* Mo(110) surface with a 1/2 ML (2×1) oxygen overlayer in threefold sites, surface Mo atom (bonded to O and 10 Mo, and to N of the adsorbate; 1.1 Å below the adsorbate-free surface's top heavy atom) beside reacted SiH3(NMe2) (split into C2H8NSi (on Mo and O) and H (on Mo)), 0.89 nm⁻² coverage: r2SCAN ΔSCF on r2SCAN+rVV10 geometries (remark: its lab check passed, but had no case like this; other products may be lower) molybdenum 3d5/2 electron binding energy below the Fermi level after calibration against a single experimental peak 227.89 eV, binding energy offset of the molybdenum 3d5/2 photoemission peak from the substrate's own peak 0.00 eV, ΔBE_initial(Mo 3d5/2) vs. substrate peak 0.19 eV, final-state relaxation term in BE(Mo 3d5/2) − BE(substrate Mo 3d5/2) -0.19 eV
* low-density amorphous structure of InGaZnO4 at 5.24 grams per cubic centimetre, In atom (neighbours O at 2.10, 2.11, 2.16 and 2.17 Å; nearest metal In at 3.15 Å; 1.96 Å from the defect) with the most spin in its sphere at an O vacancy (charge +1; the missing O was bonded to 2 In and 1 Ga; nearest metals In at 1.9 Å, In at 2.0 Å, Ga at 2.1 Å, Ga at 2.9 Å and In at 3.5 Å): LAK on r2SCAN geometries (remark: not checked against measurements; a learned potential made the glass; the isotropic part lacks core polarization; this form is never the stable one in HSE06) isotropic part of the ¹¹⁵In hyperfine tensor 2431 MHz, principal value of A(¹¹⁵In) with the smallest magnitude 2369 MHz, ¹¹⁵In hyperfine interaction along the principal axis of second-strongest coupling 2372 MHz, ¹¹⁵In hyperfine interaction along the principal axis of strongest coupling 2553 MHz